Task: estimate the GGA-PBE result for SnSi₃CGe₃ (space group Cm) (remark: doubtful: the gap is so narrow that the bands may be inverted).
Answer: electron effective mass 0.23 electron masses